Relaxed structures from a DFT study of interstitial Cu at the Ga core of the Frank partial of vacancy type in GaAs (F-43m)

They can include metastable forms and reference structures, such as a clean host or a free molecule. Learned potentials proposed many of the starting structures, and made any amorphous part.

The defect in the dipole's cell (As308CuGa308, net moment 1 μB), relaxed in r2SCAN:
617
Lattice="21.3215 -21.2769 -1.8854 20.0624 21.2769 1.9412 0 0 16.0337" pbc="T T T"
As 23.973 -11.871 0.049
Ga 26.293 -11.036 0.028
As 26.296 -8.576 0.032
Ga 28.544 -7.608 0.007
As 33.079 -7.463 0.028
Ga 7.865 -6.641 0.043
Ga 35.279 -6.266 0.05
As 28.531 -5.198 0.023
Ga 24.008 -4.535 0.039
As 7.914 -4.172 0.032
Ga 30.583 -3.872 0.038
As 35.297 -3.738 0.045
Ga 10.277 -3.618 -0.033
Ga 3.357 -2.958 0.03
As 24.068 -2.101 0.039
Ga 29.54 -1.703 0.001
Ga 26.336 -1.225 -0.002
As 3.501 -0.472 0.042
As 37.73 -0.354 0.046
As 19.112 -18.34 0.09
Ga 21.499 -17.577 0.093
As 21.587 -15.114 0.072
Ga 23.945 -14.335 0.059
Ga 16.953 -14.096 0.076
As 17.005 -11.633 0.07
Ga 19.351 -10.946 0.064
Ga 12.429 -10.405 0.077
As 19.381 -8.497 0.062
As 12.445 -7.952 0.089
Ga 21.704 -7.752 0.052
Ga 14.813 -7.392 0.058
As 21.709 -5.308 0.052
As 14.844 -4.961 0.06
Ga 17.188 -4.329 0.066
Ga 37.652 -2.851 0.054
As 17.228 -1.91 0.087
Ga 19.537 -1.171 0.064
Ga 12.693 -0.596 0.092
Ga 14.947 2.117 0.215
As 12.593 1.736 0.867
Ga 9.475 7.566 1.788
As 7.362 6.182 1.937
As 14.091 7.653 1.924
As 9.536 10.025 1.874
As 16.308 11.025 1.95
Ga 11.689 11.326 1.91
Ga 27.463 -14.29 2.034
As 27.477 -11.786 2.039
Ga 29.69 -10.626 2.014
As 29.766 -8.164 2.028
Ga 25.156 -7.758 2.038
Ga 31.904 -6.804 2.038
As 25.156 -5.305 2.041
Ga 27.417 -4.378 2.022
As 31.92 -4.297 2.031
As 4.506 -3.838 2.032
Ga 6.894 -3.169 2.036
Ga 34.072 -2.954 2.043
As 27.703 -1.939 2.022
Ga 22.95 -1.244 2.038
As 7.17 -0.658 2.026
As 34.107 -0.314 2.035
Ga 4.816 0.316 2.022
Ga 31.965 1.014 1.951
As 22.968 1.182 2.038
Ga 25.273 1.957 2.015
As 4.971 2.818 2.009
As 32.171 3.491 2.014
Ga 7.378 3.606 2.015
Ga 34.558 4.042 2.021
As 25.292 4.361 2.021
As 18.532 4.524 2.043
Ga 27.64 4.91 2.019
Ga 20.818 5.306 2.024
As 34.657 6.525 2.011
As 27.725 7.346 2.009
As 20.842 7.744 1.992
Ga 30.1 7.862 2.006
Ga 23.155 8.481 1.996
Ga 16.334 8.583 1.963
As 30.123 10.317 1.999
As 23.186 10.924 1.982
Ga 25.526 11.602 1.988
Ga 18.612 11.866 1.964
As 25.563 14.049 1.977
As 18.64 14.322 1.955
Ga 20.98 15.104 1.966
As 21.05 17.564 1.959
As 22.684 -18.406 2.101
Ga 17.949 -17.486 2.093
As 25.122 -15.147 2.066
As 18.067 -15.008 2.08
Ga 20.43 -14.274 2.077
As 20.483 -11.811 2.067
As 13.546 -11.339 2.07
Ga 22.821 -11.041 2.055
Ga 15.899 -10.718 2.073
As 22.846 -8.582 2.053
As 15.921 -8.269 2.074
As 8.958 -7.571 2.054
Ga 18.268 -7.624 2.066
Ga 11.307 -6.966 2.063
As 18.291 -5.188 2.07
As 11.322 -4.484 2.068
Ga 20.605 -4.456 2.059
Ga 13.73 -4.116 2.065
As 20.656 -2.019 2.057
As 13.695 -1.721 2.073
Ga 16.07 -1.075 2.079
Ga 38.962 0.457 2.051
As 16.248 1.316 2.09
Ga 18.514 2.095 2.06
Ga 13.989 5.259 2.127
As 11.567 4.745 2.531
As 12.739 1.496 3.383
As 10.849 6.882 3.666
Ga 29.602 -1.695 3.795
Ga 12.896 8.277 3.906
As 12.893 10.711 3.924
As 15.153 14.248 3.943
As 17.511 17.599 3.948
As 19.976 20.877 3.948
Ga 26.282 -11.033 4.044
As 26.289 -8.57 4.046
As 12.447 -7.941 4.044
Ga 28.525 -7.577 4.025
As 33.082 -7.471 4.046
As 28.529 -5.172 4.026
Ga 24.007 -4.538 4.046
Ga 30.592 -3.87 4.032
As 35.295 -3.737 4.05
Ga 3.357 -2.96 4.028
As 24.041 -2.107 4.042
Ga 26.306 -1.258 4.02
As 3.504 -0.476 4
Ga 1.168 0.398 3.995
As 30.574 0.535 3.985
Ga 35.378 0.524 4.037
As 26.352 1.132 4.028
Ga 21.848 2.022 4.047
Ga 15.034 2.111 4.026
As 8.554 2.612 4.044
As 35.627 3.053 4.03
Ga 3.753 3.652 3.994
As 21.905 4.455 4.036
Ga 31.128 4.472 4.038
Ga 24.21 5.194 4.04
Ga 17.426 5.346 4.046
As 31.208 6.93 4.015
Ga 33.574 7.478 4.019
As 24.268 7.622 4.001
As 17.436 7.78 3.987
Ga 26.607 8.273 3.985
Ga 19.731 8.587 3.998
As 26.641 10.706 3.986
As 19.748 11.035 3.975
Ga 29.015 11.247 3.999
Ga 15.132 11.77 3.952
Ga 22.074 11.797 3.983
As 22.121 14.253 3.973
Ga 24.474 14.966 3.983
Ga 17.47 15.129 3.956
Ga 19.878 18.4 3.957
As 19.115 -18.34 4.101
Ga 21.502 -17.58 4.105
As 21.586 -15.116 4.084
Ga 23.943 -14.338 4.074
Ga 16.948 -14.105 4.082
As 23.967 -11.872 4.062
As 17.002 -11.641 4.075
Ga 19.349 -10.95 4.072
Ga 12.435 -10.394 4.059
As 19.38 -8.501 4.069
Ga 21.703 -7.757 4.059
Ga 14.811 -7.372 4.083
Ga 7.859 -6.64 4.059
Ga 35.281 -6.267 4.057
As 21.71 -5.313 4.061
As 14.835 -4.936 4.093
Ga 17.184 -4.326 4.075
As 7.9 -4.169 4.063
Ga 37.65 -2.849 4.063
As 17.229 -1.907 4.065
Ga 19.537 -1.165 4.054
Ga 12.699 -0.788 4.133
As 37.722 -0.352 4.054
Ga 8.244 0.11 4.148
As 19.55 1.265 4.09
As 28.736 4.107 4.063
As 15.166 4.504 4.088
Ga 10.268 -3.646 4.174
Ga 11.027 3.094 4.249
Ga 28.568 1.804 4.746
As 10.346 -1.228 4.814
Ga 9.56 7.328 5.788
As 9.601 9.877 5.833
As 7.35 6.146 5.901
As 13.994 7.524 5.939
Ga 11.689 11.308 5.927
Ga 27.497 -14.31 6.047
As 27.491 -11.801 6.036
Ga 29.72 -10.667 5.957
As 29.778 -8.185 6.004
Ga 31.895 -6.783 6.038
Ga 27.448 -4.411 6.045
As 31.905 -4.26 6.044
As 4.471 -3.852 6.041
As 27.583 -1.95 6.048
Cu 29.283 -0.317 6.036
As 34.146 -0.339 6.049
Ga 4.667 0.338 6.029
Ga 31.978 0.891 6.042
Ga 25.208 1.91 6.039
As 4.953 2.82 5.998
As 32.163 3.418 6.03
Ga 7.376 3.599 6.017
Ga 34.542 4.025 6.034
As 25.327 4.338 6.028
Ga 27.648 5.065 6.025
Ga 20.801 5.295 6.042
As 34.651 6.511 6.026
As 27.708 7.458 6.011
As 20.854 7.736 5.998
Ga 30.105 7.88 6.015
Ga 16.247 8.516 5.981
Ga 23.164 8.482 6.003
As 30.131 10.332 6.007
As 23.188 10.922 5.989
As 16.284 10.979 5.962
Ga 25.531 11.582 5.996
Ga 18.591 11.844 5.975
As 25.563 14.035 5.99
As 18.63 14.307 5.964
Ga 20.971 15.096 5.972
As 21.047 17.559 5.962
As 22.695 -18.405 6.114
Ga 17.947 -17.485 6.102
As 25.14 -15.147 6.075
As 18.065 -15.006 6.09
Ga 20.426 -14.272 6.085
As 20.482 -11.809 6.077
As 13.535 -11.319 6.077
Ga 22.818 -11.038 6.066
Ga 15.897 -10.731 6.078
As 22.846 -8.578 6.064
As 15.922 -8.287 6.075
Ga 25.155 -7.749 6.051
As 8.972 -7.578 6.061
Ga 18.266 -7.629 6.074
Ga 11.357 -7.094 6.076
As 25.162 -5.292 6.053
As 18.286 -5.195 6.076
As 11.408 -4.668 6.082
Ga 20.599 -4.461 6.065
Ga 13.742 -4.012 6.099
Ga 6.837 -3.169 6.062
Ga 34.084 -2.958 6.054
As 20.632 -2.026 6.066
As 13.846 -1.569 6.14
Ga 22.935 -1.257 6.055
Ga 16.192 -1.033 6.087
As 6.922 -0.641 6.082
Ga 38.972 0.456 6.059
As 22.928 1.17 6.05
As 16.048 1.369 6.132
Ga 18.379 2.11 6.079
As 18.502 4.536 6.07
Ga 13.893 5.076 6.074
As 12.107 3.431 6.383
As 10.375 -1.19 7.341
Ga 28.567 1.809 7.337
As 10.706 6.863 7.844
Ga 12.829 8.201 7.936
As 12.879 10.662 7.935
Ga 26.294 -11.033 8.044
As 26.298 -8.572 8.049
Ga 28.549 -7.609 8.026
As 33.076 -7.457 8.046
As 28.542 -5.195 8.049
As 7.914 -4.172 8.048
Ga 10.277 -3.619 7.983
Ga 3.357 -2.957 8.047
Ga 8.325 0.208 7.964
Ga 1.167 0.399 8.035
As 8.586 2.819 8.042
As 35.627 3.05 8.04
Ga 3.773 3.653 8.004
As 28.735 4.117 7.994
As 21.914 4.452 8.041
Ga 31.129 4.475 8.018
Ga 24.216 5.192 8.018
As 31.208 6.933 8.02
Ga 33.571 7.493 8.024
As 24.266 7.621 8.013
As 17.445 7.78 7.982
Ga 26.605 8.27 8.035
Ga 19.738 8.584 7.992
As 26.638 10.702 8.012
As 19.748 11.032 7.98
Ga 29.009 11.245 8.01
Ga 15.112 11.757 7.957
Ga 22.072 11.792 7.99
As 15.148 14.243 7.952
As 22.112 14.246 7.98
Ga 24.461 14.956 7.987
Ga 17.467 15.128 7.964
As 17.513 17.601 7.955
Ga 19.885 18.403 7.965
As 20.002 20.88 7.956
As 19.113 -18.34 8.108
Ga 21.5 -17.576 8.109
As 21.588 -15.113 8.089
Ga 23.946 -14.334 8.076
Ga 16.953 -14.096 8.094
As 23.974 -11.87 8.066
As 17.004 -11.633 8.087
Ga 19.351 -10.947 8.081
Ga 12.429 -10.405 8.094
As 19.38 -8.498 8.078
As 12.445 -7.952 8.105
Ga 21.702 -7.754 8.068
Ga 14.813 -7.392 8.075
Ga 7.865 -6.641 8.059
Ga 35.279 -6.265 8.068
As 21.707 -5.311 8.068
As 14.844 -4.961 8.076
Ga 24.005 -4.536 8.06
Ga 17.188 -4.329 8.083
Ga 30.594 -3.874 8.056
As 35.295 -3.736 8.065
Ga 37.651 -2.85 8.072
As 24.04 -2.104 8.067
As 17.229 -1.91 8.105
Ga 26.302 -1.25 8.068
Ga 19.538 -1.172 8.085
Ga 12.694 -0.596 8.109
As 3.5 -0.472 8.059
As 37.724 -0.353 8.064
As 30.571 0.534 8.095
Ga 35.38 0.522 8.061
As 26.351 1.138 8.052
As 19.557 1.259 8.053
Ga 21.852 2.019 8.057
As 15.107 4.52 8.117
Ga 17.381 5.349 8.079
Ga 14.948 2.117 8.231
Ga 10.721 4.358 8.153
Ga 29.599 -1.699 8.279
As 12.593 1.736 8.883
Ga 9.475 7.567 9.804
As 14.091 7.653 9.94
As 9.536 10.026 9.891
Ga 11.688 11.33 9.927
Ga 29.69 -10.626 10.031
As 29.766 -8.164 10.049
Ga 27.417 -4.378 10.046
As 4.507 -3.838 10.049
As 7.171 -0.658 10.042
Ga 4.816 0.316 10.038
As 4.971 2.818 10.025
As 32.171 3.491 10.044
Ga 7.378 3.606 10.031
Ga 34.558 4.042 10.043
As 25.293 4.361 10.042
Ga 27.64 4.911 10.038
Ga 20.818 5.306 10.044
As 7.362 6.183 9.954
As 34.657 6.525 10.031
As 27.725 7.347 10.018
As 20.842 7.744 10.01
Ga 30.1 7.862 10.026
Ga 23.155 8.481 10.013
Ga 16.334 8.583 9.979
As 30.123 10.317 10.015
As 23.187 10.924 9.998
As 16.308 11.025 9.966
Ga 25.526 11.602 10.005
Ga 18.612 11.866 9.981
As 25.564 14.049 9.994
As 18.64 14.322 9.971
Ga 20.979 15.104 9.983
As 21.049 17.564 9.975
As 22.684 -18.406 10.117
Ga 17.948 -17.486 10.111
As 25.122 -15.147 10.083
As 18.068 -15.008 10.097
Ga 20.43 -14.273 10.094
Ga 27.463 -14.29 10.05
As 20.484 -11.81 10.084
As 27.477 -11.786 10.055
As 13.548 -11.334 10.087
Ga 22.821 -11.041 10.072
Ga 15.901 -10.715 10.09
As 22.846 -8.582 10.069
As 15.923 -8.266 10.09
Ga 25.156 -7.758 10.056
As 8.958 -7.57 10.07
Ga 18.27 -7.622 10.083
Ga 11.307 -6.966 10.079
Ga 31.904 -6.803 10.061
As 25.156 -5.305 10.059
As 18.292 -5.187 10.087
As 11.322 -4.484 10.084
Ga 20.605 -4.455 10.076
As 31.919 -4.297 10.061
Ga 13.73 -4.116 10.082
Ga 6.894 -3.169 10.053
Ga 34.072 -2.955 10.068
As 20.656 -2.018 10.082
As 27.703 -1.939 10.055
As 13.696 -1.721 10.09
Ga 22.95 -1.243 10.074
Ga 16.07 -1.075 10.097
As 34.108 -0.315 10.063
Ga 38.962 0.458 10.067
Ga 31.965 1.013 10.126
As 22.968 1.182 10.067
As 16.248 1.316 10.108
Ga 25.274 1.957 10.067
Ga 18.514 2.095 10.079
As 18.532 4.524 10.06
Ga 13.989 5.259 10.144
As 11.566 4.746 10.548
As 12.739 1.496 11.4
As 10.849 6.883 11.682
Ga 12.896 8.277 11.922
As 12.893 10.711 11.939
Ga 28.519 -7.576 12.044
Ga 3.357 -2.961 12.045
As 3.505 -0.477 12.016
Ga 1.169 0.398 12.011
Ga 15.032 2.112 12.043
Ga 3.753 3.652 12.011
As 31.212 6.942 12.035
Ga 33.577 7.485 12.037
As 24.268 7.624 12.018
As 17.436 7.78 12.004
Ga 26.61 8.269 12.003
Ga 19.731 8.587 12.015
As 26.642 10.703 12.002
As 19.748 11.035 11.992
Ga 29.015 11.248 12.016
Ga 15.131 11.77 11.968
Ga 22.074 11.797 12
As 15.153 14.248 11.96
As 22.122 14.253 11.989
Ga 24.475 14.966 12
Ga 17.47 15.129 11.973
As 17.511 17.599 11.965
Ga 19.878 18.4 11.974
As 19.976 20.877 11.964
As 19.115 -18.341 12.118
Ga 21.502 -17.58 12.122
As 21.586 -15.117 12.101
Ga 23.943 -14.339 12.091
Ga 16.95 -14.102 12.099
As 23.966 -11.874 12.079
As 17.005 -11.638 12.091
Ga 26.28 -11.036 12.061
Ga 19.351 -10.947 12.089
Ga 12.437 -10.391 12.076
As 26.287 -8.574 12.063
As 19.382 -8.498 12.086
As 12.448 -7.938 12.061
Ga 21.706 -7.754 12.076
As 33.084 -7.477 12.064
Ga 14.812 -7.37 12.1
Ga 7.859 -6.64 12.076
Ga 35.282 -6.268 12.075
As 21.712 -5.31 12.077
As 28.517 -5.177 12.052
As 14.835 -4.935 12.11
Ga 24.01 -4.537 12.066
Ga 17.185 -4.325 12.092
As 7.9 -4.169 12.08
Ga 30.58 -3.869 12.052
As 35.297 -3.739 12.071
Ga 37.651 -2.85 12.081
As 24.066 -2.104 12.07
As 17.228 -1.906 12.084
Ga 29.536 -1.7 12.076
Ga 19.536 -1.165 12.076
Ga 26.336 -1.234 12.086
Ga 12.698 -0.788 12.149
As 37.728 -0.353 12.072
As 30.555 0.495 12.067
Ga 35.386 0.52 12.064
As 26.397 1.149 12.066
As 19.549 1.266 12.11
Ga 21.846 2.023 12.072
As 8.553 2.612 12.061
As 35.627 3.052 12.051
As 28.739 4.11 12.06
As 15.166 4.504 12.104
As 21.908 4.456 12.055
Ga 31.125 4.487 12.061
Ga 24.214 5.197 12.063
Ga 17.426 5.347 12.063
Ga 10.268 -3.646 12.191
Ga 8.244 0.11 12.164
Ga 11.027 3.094 12.265
As 10.346 -1.228 12.83
Ga 28.62 1.818 12.814
Ga 9.56 7.327 13.805
As 7.349 6.146 13.918
As 9.601 9.876 13.851
Ga 11.689 11.304 13.944
Ga 29.719 -10.666 13.974
As 29.777 -8.187 14.021
Ga 4.667 0.338 14.046
As 4.953 2.82 14.015
As 32.164 3.42 14.047
Ga 7.376 3.599 14.034
As 25.338 4.344 14.045
Ga 27.669 5.057 14.041
As 34.654 6.516 14.043
As 13.994 7.524 13.955
As 27.711 7.454 14.029
As 20.854 7.737 14.015
Ga 30.105 7.887 14.032
Ga 16.247 8.516 13.998
Ga 23.165 8.484 14.02
As 30.132 10.338 14.024
As 23.188 10.923 14.006
As 16.284 10.979 13.978
Ga 25.533 11.579 14.013
Ga 18.591 11.844 13.992
As 25.564 14.033 14.006
As 18.63 14.306 13.98
Ga 20.972 15.096 13.989
As 21.047 17.558 13.979
As 22.696 -18.405 14.131
Ga 17.945 -17.485 14.118
As 25.14 -15.147 14.092
As 18.065 -15.006 14.106
Ga 20.426 -14.273 14.102
Ga 27.497 -14.31 14.064
As 20.481 -11.81 14.094
As 27.491 -11.802 14.052
As 13.538 -11.314 14.094
Ga 22.817 -11.039 14.083
Ga 15.9 -10.727 14.095
As 22.844 -8.58 14.081
As 15.925 -8.284 14.092
Ga 25.153 -7.754 14.068
As 8.972 -7.577 14.079
Ga 18.269 -7.627 14.091
Ga 11.357 -7.094 14.093
Ga 31.896 -6.788 14.055
As 25.157 -5.301 14.07
As 18.289 -5.193 14.093
As 11.408 -4.667 14.1
Ga 20.602 -4.46 14.082
Ga 27.421 -4.377 14.062
As 31.907 -4.275 14.061
Ga 13.742 -4.012 14.116
As 4.471 -3.853 14.057
Ga 6.837 -3.169 14.079
Ga 34.08 -2.955 14.071
As 20.639 -2.025 14.084
As 27.742 -1.945 14.062
Ga 22.942 -1.254 14.072
Ga 16.189 -1.033 14.103
As 6.922 -0.641 14.099
As 34.143 -0.333 14.066
Ga 38.977 0.455 14.076
Ga 31.959 0.887 14.057
As 22.938 1.173 14.068
As 16.046 1.369 14.149
Ga 25.22 1.916 14.056
Ga 18.375 2.112 14.096
Ga 34.536 4.031 14.051
As 18.502 4.537 14.087
Ga 13.892 5.076 14.09
Ga 20.801 5.296 14.059
As 13.844 -1.569 14.157
As 12.107 3.43 14.399
Ga 28.621 1.821 15.29
As 10.374 -1.189 15.358
As 10.706 6.862 15.861
Ga 8.325 0.208 15.981
As 30.552 0.496 16.045
As 26.398 1.157 16.048
Ga 3.773 3.653 16.021
As 28.738 4.117 16.029
Ga 31.125 4.489 16.028
Ga 24.22 5.195 16.029
As 31.212 6.944 16.033
Ga 33.574 7.5 16.039
As 24.266 7.623 16.03
As 17.445 7.78 15.999
Ga 12.83 8.199 15.953
Ga 19.737 8.585 16.009
As 12.88 10.659 15.952
As 26.639 10.699 16.03
As 19.748 11.032 15.997
Ga 29.009 11.246 16.028
Ga 15.112 11.755 15.974
Ga 22.072 11.792 16.007
As 15.149 14.242 15.968
As 22.112 14.246 15.997
Ga 24.462 14.955 16.003
Ga 17.468 15.127 15.98
As 17.515 17.599 15.972
Ga 19.886 18.402 15.982
As 20.005 20.88 15.973
Ga 1.168 0.399 16.052
Ga 35.387 0.518 16.068
As 19.555 1.259 16.067
Ga 21.85 2.021 16.067
As 8.586 2.819 16.058
As 35.627 3.05 16.053
As 15.106 4.521 16.134
As 21.916 4.454 16.056
Ga 17.381 5.35 16.096
Ga 26.608 8.265 16.051
Ga 10.722 4.358 16.17
